Computed values

At the PBEsol on r2SCAN geometries level, the intrinsic stacking fault (ISF) on (111) in cubic aluminium antimonide (AlSb) in F$\bar{4}$3m (electron concentration 10×10²⁰ cm⁻³) (remark: not checked against measurements) shows a fault energy per unit area of 14.4 mJ/m².
At the r2SCAN meta-GGA level, the coherent twin boundary on (111) in GaSb in F-43m (a rotation twin, under 2% tensile biaxial strain in the plane) (remark: not checked against measurements) shows a fault energy per unit area of 29.5 mJ/m².
According to LDA on r2SCAN geometries, the intrinsic stacking fault (ISF) on (111) in cubic germanium (Ge) in Fd$\bar{3}$m (p = 2×10²⁰ cm⁻³) (remark: not checked against measurements) has a fault energy per unit area of 71.2 mJ/m².
At the PBEsol on r2SCAN geometries level, random fcc Ag$_{0.833}$Zn$_{0.167}$ alloy with an intrinsic stacking fault on (111) (no solute enrichment or depletion) (remark: the same calculation in r2SCAN missed its lab check) shows a stacking fault energy (SFE) of 2.4 mJ/m².